Calculated properties

CaCe2S2F4 [I4/mmm, no. 139] by r2SCAN => mean Bader basin volume (Ca) 11.5 Å³, mean Bader basin volume (Ce) 17.9 Å³, mean Bader basin volume (S) 25.2 Å³, mean Bader basin volume (F) 13.4 Å³
YIrGe2 [Immm, no. 71] by r2SCAN => formation energy -0.88 eV/atom
Li5CoF8 [Cmmm, no. 65] by r2SCAN+U => electron density of states mass 14 m_e, effective density of conduction states at 300 K 1.3e+21 per cm³, distance to the next conduction band 0.01 eV, hole mass 23 m_e, hole density of states mass 28 m_e, effective density of valence states at 300 K 3.8e+21 per cm³
Ca2RhSi3 [Fmmm, no. 69] by r2SCAN => field gradient Vzz (Rh) 11.9 ×10²¹ V/m², field gradient's asymmetry (Rh) 0.01